Computed values

When gaseous Te(SiMe3)2⁺ (doublet, cation of: bis(trimethylsilyl)tellurium) is calculated with ωB97X-D3(BJ), the net Hirshfeld charge on the Te atom is 0.30 e, the Hirshfeld charge on each trimethylsilyl ligand is 0.35 e, the net Hirshfeld spin population at the Te site is 0.89 and the Hirshfeld spin population on each trimethylsilyl ligand is 0.06.
We ran ωB97X-D3(BJ) on gaseous TeMe(NCO)⁻ (doublet, anion of: (isocyanato)(methyl)tellurium) and found that its net Hirshfeld charge on the Te atom is -0.16 e, its net Hirshfeld charge on the Me ligand is -0.12 e, its Hirshfeld charge on the isocyanato ligand is -0.72 e, its net Hirshfeld spin population at the Te site is 0.77, its Hirshfeld spin population of the methyl group is 0.04 and its Hirshfeld spin population on the isocyanato ligand is 0.20.